sX-LDA gives Hf3ZrS5Te3 (space group P3m1) (+2.4% biaxial strain in the (0001) plane) (remark: doubtful: the gap is so narrow that the bands may be crossed or inverted) a theoretical band gap of 0.13 eV.